Task: estimate the PBEsol+DMFT result for Nb2Mo3N5 (P-6m2).
Answer: maximum PM-phase persistent d-shell moment 0.121 μ_B and largest instantaneous d-shell moment m_inst 1.690 μ_B

Q: What does SevenNet-l3i5 (machine-learned potential) give for LaNiSiN (P4/nmm)?
A: The bulk modulus B_0 is 137 GPa.

Q: What does DFT (r2SCAN) give for the (110) surface of Sr2AgBi (Fm-3m) (8.4 Å film)?
A: The avg. NN distance r_NN is 3.396 Å, the distance between the top and bottom atomic planes of the slab is 5.775 Å and the separation of the closest pair of atoms is 3.334 Å.

Task: estimate the HSE03 result for CsNdHgSe3 (Cmcm).
Answer: maximum spin magnetic moment on a single atom 3.006 μ_B

Task: estimate the DFT-PBEsol result for a neutral missing Cr atom (VCr) in CrPt5As (P4/mmm) (28-atom simulation cell).
Answer: avg. 1NN radial relaxation around the defect (+ outward, − inward) -0.013 Å and displacement d_max of the most displaced host atom 0.017 Å

Task: estimate the hybrid DFT (HSE06) result for the (001) face of Mg3MoN4 (C2/m) (film thickness 12.1 Å).
Answer: ionization potential 4.82 eV

Q: What does r²SCAN+rVV10 give for PbCdZn2Se4 (I-4)?
A: The calculated largest spacing between adjacent energy levels near the Fermi level is 1.154 eV and the calculated ε(lowest unoccupied) − ε(highest occupied) is 1.154 eV.

Task: estimate the SG4 result for MoZn3 (P6_3/mmc).
Answer: calculated band gap 0.00 eV

Q: What does DFT (r2SCAN) give for Se substituting for O (SeO) (site 4 of 4) in SrPbHf2O6 (Amm2) (substitution level 1/18)?
A: The substitution energy E_sub is 4.49 eV.

Q: What does DFT-PBEsol give for the (110) face of gallium (Ga) (Cmcm) (film thickness 13.1 Å)?
A: The density of electronic states g(E) within roughly 0.4 eV on either side of the Fermi level is 0.363 states/eV per atom.

Task: estimate the DFT-PBEsol result for Cs2BaCd2S4 (C2/m).
Answer: bulk modulus B_0 23 GPa

Task: estimate the rVV10 result for a two-dimensional crystal of WSTe (R3m) (layer number N = 1).
Answer: hole eff. mass (directional harmonic avg.) 3.631 mₑ